First-principles data

α-lithium metagallate by DD-r²SCANH with spin-orbit coupling => calculated electronic band gap 7.60 eV [measured: LiGaO2 (orthorhombic, Pna21): band gap 5.6 eV]
GeSnTe2 (Pm, #6) by HSE06 => calculated minimum direct band gap 0.25 eV
CaCo7Al16O32 (P-43m) by r²SCAN+U => theoretical density 4.28 g/cc, E_hull (compound itself excluded from the hull) 20 meV per atom
potassium barium copper oxide KBaCu3O6 (Cmcm, #63) by r²SCAN+U => ΔHf -1.29 eV/atom
potassium lanthanum tetrafluoride (KLaF4) (Pnma, #62) by r2SCAN => ΔHf -4.03 eV/atom
CaTe2O7 (P212121) by HSE06 => calculated electronic band gap 3.62 eV
Mg8MoCd7Sn16As32 (P-4), (101) surface by r²SCAN+rVV10 => surface energy γ 0.73 J/m^2
magnesium beryllium sulfide MgBeS2 (I-42d, #122) by r2SCAN => net magnetic moment μ 0.00 μ_B/atom